Calculated properties

Crystal	System	Functional	Remark	Result
Al,Ge-codoped polar orthorhombic (Pca2_1) Hf0.5Zr0.5O2 with Al on 6.25% and Ge on 3.12% of the cation sites and compensating vacancies on 1.56% of the O sites	no applied stress, one quasirandom Zr15Hf14Al2GeO63 supercell, lowest-energy route found for polarity inversion of 32 f.u., path unconstrained	DFT-PBEsol	not checked against measurements	ferroelectric switching barrier 22.3 meV per formula unit
scandium-doped wurtzite GaN (25% of cation sites)	(0001) film, +2% biaxial strain, one Ga36Sc12N48 SQS, lowest-barrier unconstrained switching path found, 48 f.u.	DFT-PBEsol	not checked against measurements	ferroelectric switching barrier 78.5 meV per formula unit
lanthanum-doped wurtzite AlN (16.7% of cation sites)	no applied stress, one quasirandom Al40La8N48 supercell, lowest-energy route found for polarity inversion of 48 f.u., path unconstrained	HSE06 on r2SCAN+rVV10 geometries	not checked against measurements	ferroelectric switching barrier 40.1 meV per formula unit
indium-doped wurtzite AlN (33.3% of cation sites)	(0001) film, -3% biaxial strain, one Al32In16N48 SQS, lowest-barrier unconstrained switching path found, 48 f.u.	r2SCAN+rVV10	not checked against measurements	ferroelectric switching barrier 101.0 meV per formula unit
Y,Ce-codoped polar orthorhombic (Pca2_1) Hf0.5Zr0.5O2 with Y on 6.25% and Ce on 3.12% of the cation sites and compensating vacancies on 1.56% of the O sites	unstressed, one Zr15Hf14Y2CeO63 SQS, uniform polarization inversion, polar → tetragonal → reversed polar	r2SCAN+rVV10	not checked against measurements	ferroelectric switching barrier 46.9 meV per formula unit; E_reversed − E_initial (dopants fixed in place) 26.3 meV per formula unit; half the switched polarization along c 46.7 μC/cm2
polar o-HfO2 with 6.25% of the cations replaced by Si	(111) layer under equibiaxial strain of +1%, one Hf30Si2O64 special quasi-random cell, domain-wall-free switching with interchange of spacer and polar sublayers	DFT-r2SCAN	not checked against measurements	ferroelectric switching barrier 11.3 meV per formula unit; E_reversed − E_initial (dopants fixed in place) 0.0 meV per formula unit; half the switched polarization along c 33.5 μC/cm2
lanthanum-doped wurtzite GaN (4.17% of cation sites)	fully relaxed, one Ga46La2N48 SQS, uniform switching through the layered hexagonal (P6_3/mmc) structure	HSE06 on r2SCAN+rVV10 geometries	not checked against measurements	ferroelectric switching barrier 467.9 meV per formula unit
polar orthorhombic (Pca21) HfO2 with uncompensated vacancies on 1.56% of the O sites	(001) film at -2% biaxial strain, Hf32O63 cell, uniform polarization reversal with the polar and spacer layers swapping roles	DFT-PBEsol	not checked against measurements	ferroelectric switching barrier 80.0 meV per formula unit; E_reversed − E_initial (dopants fixed in place) 5.9 meV per formula unit; half the switched polarization along c 60.8 μC/cm2